PBEsol gives BaRhPbBi (Cmcm) a logarithmic average phonon frequency ω_log of 5.9 meV, a clean-limit London penetration depth of 77 nm, an intrinsic coherence length ξ0 of 577 nm and a twice the first moment of the Eliashberg function α²F(ω) of 42 meV².
PBEsol gives PtRhSr₂H₆ (Fm-3m) a logarithmic average phonon frequency ω_log of 26.2 meV and a twice the first moment of the Eliashberg function α²F(ω) of 2049 meV².
PBEsol predicts that Be₂Re (P6₃/mmc) has a logarithmic average phonon frequency ω_log of 25.3 meV, a clean-limit London penetration depth of 42 nm, an intrinsic coherence length ξ0 of 628 nm and a twice the first moment of the Eliashberg function α²F(ω) of 586 meV².
PBEsol gives ZrTa2Mo (Fm-3m) a logarithmic average phonon frequency ω_log of 12.7 meV, a clean-limit London penetration depth of 37 nm, an intrinsic coherence length ξ0 of 24 nm, a relative spread of the superconducting gap Δk across the Fermi surface of 17 % and a twice the first moment of the Eliashberg function α²F(ω) of 277 meV².
PBEsol gives BeCaSi (P6₃/mmc) a logarithmic average phonon frequency ω_log of 23.6 meV and a twice the first moment of the Eliashberg function α²F(ω) of 224 meV².
PBEsol predicts that PdAsH (Imma) has a logarithmic average phonon frequency ω_log of 20.8 meV, a clean-limit London penetration depth of 40 nm, an intrinsic coherence length ξ0 of 106 nm, a relative spread of the superconducting gap Δk across the Fermi surface of 138 % and a twice the first moment of the Eliashberg function α²F(ω) of 1245 meV².
PBEsol predicts that IrHg4 (Im-3m) has a logarithmic average phonon frequency ω_log of 6.5 meV, a clean-limit London penetration depth of 68 nm, an intrinsic coherence length ξ0 of 521 nm and a twice the first moment of the Eliashberg function α²F(ω) of 38 meV².
PBEsol gives RaSr2Ca (P4/mmm) a logarithmic average phonon frequency ω_log of 4.5 meV and a twice the first moment of the Eliashberg function α²F(ω) of 7 meV².